Simulation summary

compound & system & method & remark & result \\
\hline
H interstitial near the amorphous Al2O3/amorphous InGaZnO4 interface & site in a-Al2O3 at 5.2 Å from interface no. 2, bound to 1 O in the +1 state and to 3 Al in the -1 state & r²SCAN & one site in one model; one charge is only metastable; the same calculation in HSE06 missed its lab check & (+1/0) charge transition level above the VBM of amorphous InGaZnO4 4.47 eV \\
O vacancy in the vicinity of the a-InGaZnO4/a-SiO2 interface & z = 5.6 Å into a-SiO2 (z = 0 at interface 2), bonding neighbors: 2 Si & HISS & one site in one model; one charge is only metastable; not converged with the cell's size; the same calculation in HSE06 missed its lab check & (+2/+1) charge transition level above the VBM of amorphous InGaZnO4 4.75 eV \\